Calculated properties

At the SevenNet-0 (machine-learned potential) level, a neutral Se vacancy (site 3 of 4) in TiMo3Se8 [Pmm2] (48-atom cell, from the pure elements) (remark: doubtful: it includes the strain energy of another functional's geometry) shows an energy of formation of 2.3 eV.
According to hybrid DFT (HSE06), a neutral vacancy on the germanium sublattice (next to 2 Co, 2 Ge, 2 Ni and 5 Si) in Co2Ni2Si3Ge5 [Cm] (36-atom supercell) has a density of states within about 0.4 eV of the Fermi energy of 0.230 states/eV per atom.
At the MACE-MPA-0 (machine-learned potential) level, a neutral Au vacancy in Ca2AuAg [Fm-3m] (32-atom cell, from the pure elements) shows an energy of formation of 1.7 eV.
According to HSE06+D3(BJ), a two-dimensional structure of Sb6S4Te5 [Cm] (N = 2 layers) has a calculated band gap of 0.9 eV.
At the hybrid DFT (HSE06) level, Mg2AgGaS4 [I-42m] shows a cell parameter a of 5.735 Å, a unit-cell parameter c of 10.77 Å, a density of 3.322 g/cm³, a mean NN distance of 2.361 Å and an average distance d_avg from S to the 4 nearest atoms of 2.438 Å.
According to DFT-PBEsol, a substitutional lithium impurity at the zinc site (next to 4 Al and 8 Pt) in Pt4Zn3Al [C2/m] (1 out of 12) has a cell parameter a of 5.655 Å, a b of 5.656 Å, a unit-cell parameter c of 7.523 Å, an average nearest-neighbor distance at the 12-coordinate dopant site of 2.678 Å and a volume change per atom of -0.630 %.
According to DFT (r2SCAN), the (10-10) facet of Zr3Ti3Ge2Si [P-62m] (film thickness 18.2 Å) has a WF of 3.5 eV.
At the PET-OMat-S (machine-learned potential) level, S substituting for Se (site 2 of 3) in Cd3Se2Te [Fdd2] (1 in 8) shows a substitution energy of 0.0 eV.
At the MVS level, SrCaAuZn [Amm2] shows a density of states within about 0.2 eV of the Fermi energy of 0.637 states/eV per atom and an avg. Fermi velocity vF of 4.523 10⁵ m/s.
According to DFT-PBEsol, Pd substituting for Au in Sr2AuZn5 [P21/m] (1 in 4) has a substitution energy of 0.2 eV.
At the PET-OMat-S (machine-learned potential) level, Au substituting for Pt in Pt2Cu3 [P42/m] (1 in 12) shows a substitution energy of 0.2 eV.
According to PBEsol+DMFT, Zr6RuTe2 [P-62m] has a largest persistent d-electron local moment in the paramagnet of 0.071 μB, a maximum short-time (τ = 0) d-shell moment of 1.517 μB and a quasiparticle mass enhancement factor m*/mb of 1.012.
At the v2-sregTM level, CuMn4GaSe8 [I-4m2] shows a density of states within about 0.4 eV of the Fermi energy of 0.407 states/eV per atom, a degree of spin polarisation around EF of 79.82 % and a maximum local spin moment of 3.857 μB.
According to MACE-MPA-0+D3(BJ) (machine-learned potential), a substitutional phosphorus impurity at the sulfur site (site 2 of 3) in Ga6Al2Se5S3 [P3m1] (1 out of 9) has a substitution energy of 1.5 eV.
According to DFT (r2SCAN), the (0001) facet of Cs2CeCl6 [P-3m1] (film thickness 6.0 Å) has an E_vac − E_VBM of 7.3 eV.
According to hybrid DFT (HSE06), the neutral hydrogen interstitial in Au2AgCuIn2 [P-4m2] (24-atom supercell, elemental reference states) (remark: doubtful: it includes the strain energy of another functional's geometry) has an energy of formation of 0.9 eV.